Calculated properties

| crystal | symmetry | system | method | result |
|---|---|---|---|---|
| SnSi3Ge4 | P-43m | - | GFN1-xTB (tight binding) | bulk modulus 75 GPa |
| EuZn2P2 (11-20) surface | P-3m1 | 8.0 Å film | PBEsol | net moment 1.40 μB per atom |